Experimentally, InHf2C (P63/mmc) has a density of 11.57 g/cm³ (theoretical density from lattice parameters). At the r²SCAN+rVV10 level, InHf2C MAX phase shows a density of 11.54 g/cm3, a ΔE vs. competing phases of -34 meV/atom, an energy of cohesion of 6.77 eV atom⁻¹ and a total density of states (TDOS) at EF of 0.23 per eV per atom.

At the r²SCAN level, BaPdS2 [Cmcm] shows a density of 4.94 g/cm3, a ΔE vs. competing phases of 5 meV/atom and an energy of cohesion of 4.45 eV atom⁻¹.

At the r²SCAN level, MgKP [P4/nmm] shows a density of 2.09 g/cm3.

According to r²SCAN, K2P3 [Fmmm] has a density of 1.98 g/cm3, a ΔE vs. competing phases of -36 meV/atom and an energy of cohesion of 2.94 eV atom⁻¹.